{"formula": "Hf2CBi", "sg": "No. 194", "xc": "GGA-PBEsol", "bulk resistivity at room temperature [μΩ·cm]": 15.2}
{"formula": "Sr4Zr3(CN2)10", "sg": "No. 17", "xc": "r²SCAN", "volume per atom [A^3/atom]": 16.4}